When an O atom (bonded to 1 Ga and 2 Zn; to 1 Ga and 3 Zn without the defect; 1.77 Å from the defect) at interstitial H (charge -1; as a hydroxyl; nearest metals Zn at 2.3 Å, Zn at 2.4 Å, Ga at 3.0 Å, In at 3.0 Å and Zn at 3.0 Å) in amorphous InGaZnO4 with a low mass density of 5.53 g cm⁻³ is calculated with r2SCAN meta-GGA (remark: such values missed their lab check; a learned potential made the glass; metals trap two of the electrons, and in HSE06 such forms are almost never as stable as charge +1; includes a lasting rearrangement of the glass; the sign means little, as η is near 1), the ¹⁷O quadrupolar coupling constant C_Q is -3.95 MHz and the electric-field-gradient (EFG) asymmetry η is 0.95.
When clean beta-phase Ga2O3(010) substrate after H2S adsorption (coverage 0.73 per nm², reacted: split into SH (on Ga) and H (on O), 1 S-H bond opened) is calculated with rev-vdW-DF2//r²SCAN+rVV10 (remark: not checked against measurements; the surface is metastable, as it has a lower form; other products may be lower), the adsorption energy with surface reaction, referenced to the gas-phase molecule (exothermic negative) is -2.46 eV.
When the γ-line for a rigid shift of 1/3[1-100] on the (0001) plane of SiC (P63mc) (6H stacking, glide-set slip, 2×10²⁰ h⁺/cm³ of free carriers) is calculated with LDA on r²SCAN geometries (remark: not checked against measurements), the unstable stacking fault energy γ_usf with relaxation only normal to the slip plane is 2899 mJ/m² and the γ-surface energy at the full slip vector, atoms relaxed only perpendicular to the slip plane is 2.8 mJ/m².
When the C–vacancy complex (C(O)–V(O)) in monoclinic HfO2 (P21/c) (charge -1, spin 1/2, on the O site with 4 Hf at a mean 2.20 Å and the O site with 3 Hf at a mean 2.08 Å, about C1 symmetry, nucleus: Hf with 5 O at 2.09 to 2.20 Å and 1 C at 2.11 Å, 4.1 Å from the atom with the most spin) is calculated with PBEsol on HSE06 geometries (remark: hardly checked against measurements for such a metal; the orbital term is left out, and may be large; the isotropic part lacks core polarization), the Hf-177 isotropic HFCC is 36.8 MHz and the axial part (A∥ − A_iso)/2 of the ¹⁷⁷Hf hyperfine tensor is 4.73 MHz.
We ran binary-encounter-Bethe (BEB) theory on Hartree-Fock orbitals with an ωB97M-V threshold on gaseous As(OH)3 (name: trihydroxyarsine) (remark: not checked against measurements) and found that its rate coefficient for ionization by electron impact (Maxwell–Boltzmann distribution, k_BT_e = 2 eV) is 9.5e-17 m³/s, its rate coefficient for ionization by electron impact (Maxwell–Boltzmann distribution, k_BT_e = 3 eV) is 9.4e-16 m³/s, its rate coefficient for ionization by electron impact (Maxwell–Boltzmann distribution, k_BT_e = 5 eV) is 7.4e-15 m³/s and its rate coefficient for ionization by electron impact (Maxwell–Boltzmann distribution, k_BT_e = 10 eV) is 4.5e-14 m³/s.
When a single NH3 molecule on pristine unsupported hexagonal BL SiO2 (in its well within the opening) is calculated with r²SCAN+rVV10, the out-of-plane distance of the mass center from the middle plane of the sheet is 0.32 Å, the acute angle between the line from the molecule's N to the mean of its H and the sheet's normal is 77 degrees, the molecular Bader charge is 0.00 e, the shortest interatomic distance between the molecule's hydrogen and the sheet's oxygen is 2.22 Å, the shortest interatomic distance between the molecule's hydrogen and the sheet's silicon is 2.69 Å and the shortest interatomic distance between the molecule's nitrogen and the sheet's silicon is 3.18 Å.
We ran harmonic transition-state theory on r²SCAN+rVV10//rev-vdW-DF2 on the reaction RuH2(PF3)4* → RuH2(PF3)3* + PF3* on Ru(0001) precovered with 5.7 CO per nm² (1.59 nm² cell) (remark: the same calculation in rev-vdW-DF2 missed its lab check on clean surfaces' barriers; it may split as it lands; further bonds break past the saddle) and found that its log10 of the forward rate constant in s⁻¹ at 200 °C is 12.5, its log10 of the forward rate constant in s⁻¹ at 300 °C is 12.6 and its log10 of the forward rate constant in s⁻¹ at 400 °C is 12.6.
When K single atom on pristine 1T-phase HfS2 monolayer, free-standing is calculated with r²SCAN+rVV10 (remark: this method missed its lab check), the maximum binding energy over all sites, relative to the free atom (positive = bound) is 2.80 eV and the relative energy of the deepest site (zero: K atom in its bulk) is -1.88 eV.
When the gas-phase dissociative ionization e⁻ + BHMe2 → BMe2 + H⁺ + 2 e⁻ is calculated with r²SCAN-D4//ωB97X-D3(BJ) (remark: not checked against measurements), the 0 K thermochemical threshold energy is 17.79 eV.
When a polar o-phase (Pca21) ZrO2 (110) film with 8 layers of metal ions and vacuum on both sides (top and bottom surfaces each with 1 NH replacing oxygen per 37 Å² cell, polar direction c) is calculated with r²SCAN+rVV10 (remark: not checked against measurements), the mean surface M–(μ_3-NH) distance is 2.27 Å, the ⟨q_Bader⟩ of μ_3-NH at the surface is -1.20 e, the ⟨dM–O⟩ for surface μ_2-O is 2.02 Å, the mean Bader charge of 2-coordinate oxygen at the surface is -1.27 e, the ⟨dM–O⟩ for surface μ_3-O is 2.10 Å and the mean Bader charge of 3-coordinate oxygen at the surface is -1.33 e.
We ran r²SCAN+rVV10 on butyl(dimethylamino)dimethylsilane adsorbed on clean Mo(110) (surface cell area 1.12 nm²) (remark: crowded by its periodic images) and found that its dipole moment change per cell upon adsorption (positive end outward = positive) is 0.90 e Å, its adsorption-induced work function change is -1.48 eV, its zero-point correction to the adsorption energy, ΔE_ZPE is -0.04 eV and its entropy change upon adsorption within the harmonic approximation, T = 250 °C, p = 1 bar is -230 J/(mol K).
We ran a mean-field microkinetic model on RPBE//rev-vdW-DF2 (worse than guessing on published processes) on thermal ALD of Ir on Ir(111) using Ir(EtCp)(COD) and O2 (doses: 10 Pa for 2 s then 100 Pa for 10 s, with 5 s purges, cod: 1,5-cyclooctadiene) (remark: this model missed its lab check; the model has no sink for the precursor's carbon, so any that stays limits growth; etching; that may be false, as this functional puts deposition too far uphill; etching may be this functional's error) and found that its net Ir atom uptake per ALD cycle at 100 °C is -40 atoms/nm², its net Ir atom uptake per ALD cycle at 200 °C is -1300 atoms/nm², its net Ir atom uptake per ALD cycle at 300 °C is -12000 atoms/nm² and its net Ir atom uptake per ALD cycle at 400 °C is -49000 atoms/nm².
We ran B3LYP-D4/C-PCM with no outer waters on [MoO2F2(OH)]⁻(aq) (distorted trigonal bipyramidal, singlet) and found that its O–H distance for the bond involving the most positive hydrogen atom is 0.971 Å, its zero-point energy correction is 60.0 kJ/mol and its molybdenum coordination number (CN) is 5.
We ran transition-state theory on optB88-vdW//r²SCAN+rVV10 on the reaction O-H* + Ru(C6H6)(chd) → O-Ru(C6H6)(chd·H)* (Ru(C6H6)(chd) = (benzene)(1,3-cyclohexadiene)ruthenium) on a-Al2O3 with an OH site density of 7.2 sites/nm² (cell footprint 1.11 nm², gas pressure set to 10 Pa) (remark: r2SCAN+rVV10 missed its lab check on sticking probabilities; a lower path may exist; one patch of a glass that a learned potential made; other bonds change too; the slab has a lower form) and found that its log10 kr (reverse reaction, kr in s⁻¹) at 250 °C is 5.7.
When Pca21-phase ZrO2 doped with 3.12% La and 3.12% Y (cation-site basis) and containing 1.56% compensating O vacancies (O-site basis) (zero pressure, one Zr30LaYO63 SQS) is calculated with r²SCAN+rVV10, the unit-cell volume per cation site is 34.33 Å3 and the avg. polar displacement of anions vs. ideal fluorite lattice sites is 0.279 Å.
We ran scalar-relativistic MP2 on an isolated neutral Ne–Nb atom pair (lowest unrestricted SCF solution located) (remark: unlike r2SCAN's) and found that its net unpaired electron count at an internuclear distance of 1.4 Å is 3 and its net unpaired electron count at an internuclear distance of 1.5 Å is 3.